DFT results

## β-phase Si3N4 (0001) surface with areal densities of 6.0 NH2/nm² and 6.0 NH/nm², band of the C-C stretch of CH bonded to two C and Ru (the lower in wavenumber of 2 such; one mode per cell) at the reacting site after the step N-H* + RuCp2 → N-Ru(C5H5)* + CpH, 1.5 nm² surface cell
DFT (PBEsol) results
remark: such values missed their lab check in r2SCAN+rVV10; the product may have lower forms
wave number (harmonic): 1104 cm-1

## bare Mo(110) slab, surface Mo atom (bonded to 10 Mo, and to Hf of the adsorbate; 0.1 Å below the adsorbate-free surface's top heavy atom) beside intact adsorbed Hf(OEt)4, coverage 0.65 × 10¹⁴ cm⁻²
RPBE ΔSCF on r2SCAN+rVV10 geometries results
remark: its lab check passed, but had no case like this
BE(Mo 3d5/2) relative to the Fermi edge with single-line experimental calibration: 227.39 eV
Mo 3d5/2 binding energy shift relative to the substrate peak: -0.50 eV

## HfB2 in P6/mmm, AlB2-type phase, stretched in the [0001] direction under uniaxial stress conditions
r2SCAN meta-GGA results
transverse strain ε_[2-1-10] under an applied tensile strain of 15%: -2.0 %
transverse strain ε_[2-1-10] under an applied tensile strain of 17.5%: -2.2 %
transverse strain ε_[2-1-10] under an applied tensile strain of 20%: -2.4 %
transverse strain ε_[2-1-10] under an applied tensile strain of 22.5%: -2.6 %
transverse strain ε_[2-1-10] under an applied tensile strain of 25%: -2.7 %
transverse strain ε_[2-1-10] under an applied tensile strain of 27.5%: -2.8 %

## reaction SiH3CH3* → CH3* + SiH3* on Si-terminated MnP-type RhSi(011) (axes b < a < c) precovered with 8.8 CH3 per nm², supercell area of 1.58 nm²
rev-vdW-DF2 results
remark: this method missed its lab check on clean surfaces' barriers; the layer has a lower arrangement that the search missed; counts from the reactant's rearranged layer; the top may be too high, as its layer is in a higher form than the reactant's; the search may have missed a lower arrangement of the layer; only an estimate, as no saddle converged; it binds differently on the clean surface
TS energy shift, covered minus clean surface, gas-referenced: 1.73 eV

## wurtzite ZnO in P6_3mc, defect pair of Zn-site Ga and Zn-site Na, minimum-energy configuration at every charge state
r2SCAN meta-GGA results
remark: not checked against measurements
defect relaxation volume for q = 0: 4.4 Å^3
biaxial strain coefficient of the formation energy, (001) plane, tensile strain positive, charge state q = 0: -61 meV/%
rate of change of the formation energy with uniaxial-stress tensile strain along [100], q = 0, lowest value over orientations: -23 meV/%
maximum ∂E_form/∂ε over orientations, uniaxial tension along [100] with lateral relaxation, charge state 0: -12 meV/%

## OH-terminated α-cristobalite SiO2(101) with 4.9 single Si-OH groups per nm², band of the bend of OH bonded to Hf and Si (mixed with the Si-O stretch of O bonded to Hf and Si; 2 modes per cell) at the reacting site after the step O-HfCl3* + MeNH2 → O-HfCl2(NHMe)* + HCl (earlier: HfCl4 binds at O-H and loses Cl as HCl), 1.6 nm² surface cell
rev-vdW-DF2 results
remark: not checked against measurements; the product may have lower forms
infrared band strength per cell for out-of-plane polarisation: 370 km/mol

## hexagonal La2O3 in P-3m1, Ge on La's site next to Ge on La's site, charge +1, spin 1/2, about C1 symmetry, nucleus: O with 1 Ge at 1.87 Å and 5 La at 2.76 to 3.03 Å, 1.87 Å from the atom with the most spin
HSE06 hybrid DFT results
remark: this charge is never the stable one
isotropic ¹⁷O HFCC: -48.7 MHz
¹⁷O dipolar hyperfine coupling T (A∥ = a_iso + 2T): -22.2 MHz
¹⁷O quadrupolar coupling constant CQ: -4.59 MHz
asymmetry of the EFG tensor: 0.01
atomic spin population (Voronoi partitioning): 0.136 electrons
Ns↑ − Ns↓ in the atom's PAW sphere: 0.006 electrons

## reaction Al(hfac)Cl* → AlCl* + hfac* on Al/Cu-terminated θ-CuAl2(101), hfac: hexafluoroacetylacetonate
optB88-vdW//rev-vdW-DF2 results
remark: this method puts whole depositions too far uphill; the surface itself rearranges
ΔEr (each adsorbed species calculated separately): 0.97 eV

## amorphous In-Ga oxide (In:Ga = 1:5), O atom (bonded to 3 Ga at 1.89 to 1.91 Å), defect-free, quenched sample 3
LAK on r2SCAN geometries results
remark: such values missed their lab check; a learned potential made the glass
¹⁷O quadrupole coupling C_Q (eQV_zz/h): 4.83 MHz

## amorphous In-Zn-O with In:Zn = 2:1, Zn atom (bonded to 4 O; 3.73 Å from the defect) at an O vacancy holding two H (charge 0; as two H on metals; the missing O was bonded to 4 In; nearest metals In at 2.1 Å, In at 2.3 Å, In at 2.4 Å, In at 2.8 Å and Zn at 3.7 Å)
r2SCAN meta-GGA results
remark: not checked against measurements; a learned potential made the glass; with the core hole its sign may differ
initial-state Zn 1s core-level binding energy shift relative to the Zn average in the defect-free film: -0.20 eV
initial-state Zn 1s core-level shift (CLS) from the same atom's binding energy in the pristine structure: 0.02 eV

## amorphous In-Ga-Zn oxide (In:Ga:Zn = 5:1:3), O atom (bonded to 4 In; 2.78 Å from the defect) (the higher in shift of 2 such) at an O vacancy (charge 0; the missing O was bonded to 4 In; nearest metals In at 1.8 Å, In at 1.9 Å, In at 1.9 Å, In at 3.6 Å and In at 3.7 Å)
r2SCAN meta-GGA results
remark: not checked against measurements; a learned potential made the glass; with the core hole its sign may differ
initial-state O 1s core-level binding energy shift relative to the O average in the defect-free film: 0.41 eV
initial-state O 1s core-level shift (CLS) from the same atom's binding energy in the pristine structure: 0.18 eV

## wurtzite GaN, defect pair of N-site As and Ga-site Mn, charge +1, spin 3/2, about Cs symmetry, nucleus: Mn with 3 N at 1.89 to 1.90 Å and 1 As at 2.28 Å, part of the defect and with the most spin
DD-PBE0 on HSE06 geometries results
remark: not checked against measurements
manganese-55 quadrupolar coupling constant: -74.1 MHz

## Mo3Al in Pm-3n, interstitial B, under 1 bar each of B2H6 and H2, if no compound forms
r2SCAN meta-GGA results
remark: not checked against measurements
log₁₀ solubility of B (B/host atomic ratio) at 100 °C: -27.0
log₁₀ solubility of B (B/host atomic ratio) at 400 °C: -12.4
log₁₀ solubility of B (B/host atomic ratio) at 800 °C: -5.5

## decomposition of surface-bound CH3CH2CH2 to surface-bound CH3CH2CH and hydrogen adatom on Ir(100)
rev-vdW-DF2 results
remark: this method missed its lab check
activation energy (Ea) relative to the adsorbed reactant state: 0.10 eV

## adsorbate-free Al(111) surface, ordered monolayer of the phosphonic acid C12H27O3P (R-PO(OH)2 → RPO3* + H2, R = dodecyl), 4.15 molecules/nm², 2 per cell
optB88-vdW on rev-vdW-DF2 geometries results
remark: not checked against measurements; noisy by about 0.05 eV
Φ_bare: 4.21 eV

## amorphous Ga2O3, O atom (of a hydroxyl; neighbours Ga at 1.96 Å (which has 5 O), Ga at 2.05 Å (6 O), Ga at 2.14 Å (5 O); H at 0.992 Å; 0.99 Å from the defect) at interstitial H (charge +1; as a hydroxyl; nearest metals Ga at 2.4 Å, Ga at 2.4 Å, Ga at 2.5 Å, Ga at 2.5 Å and Ga at 2.6 Å)
r2SCAN meta-GGA results
remark: not checked against measurements; a learned potential made the glass; without the cell's charged background, about 0.2 eV higher per unit of positive charge; with the core hole its sign may differ
initial-state O 1s core-level binding energy shift relative to the O average in the defect-free film: 0.70 eV
initial-state O 1s core-level shift (CLS) from the same atom's binding energy in the pristine structure: 1.65 eV